According to r2SCAN+rVV10 with HSE06 band edges, Ni(001) on zircon-type ZrSiO4(101) has an E_c − E_F at the interface of 2.82 eV.

According to r2SCAN+rVV10, TaTe2(20-1) grown on Ca3SnO(100) has a shortest film–substrate distance of 3.04 Å and an interface dipole Δ of 2.84 eV.

According to r2SCAN+rVV10, R-3m PdCoO2(01-15) on Cmcm BaPd(010) has a work of separation of 2.23 J/m2, a shortest film–substrate distance of 2.43 Å and a V_CPD of 2.18 eV.

At the DFT-r2SCAN level, Zr3BeB5 (space group Cmcm) shows an exothermicity of the reaction with Mg(s) of 0.00 eV per Mg atom and a mass of Mg taken up in step 1 relative to initial sample mass of 0.0 %.